{"compound": "BiAlMg₁₄", "space_group": "P6̄m2", "system": "neutral magnesium monovacancy (VMg) (next to 2 Al and 10 Mg), calculated in a cell of 32 atoms", "method": "PBE", "average DOS within approximately ±0.4 eV of the Fermi level [states/eV per atom]": 0.451}
{"compound": "VTiO₄(100) slab", "space_group": "Cmmm", "system": "6.5 Å thick layer", "method": "PBE", "maximum local spin moment [Bohr magnetons]": 0.974}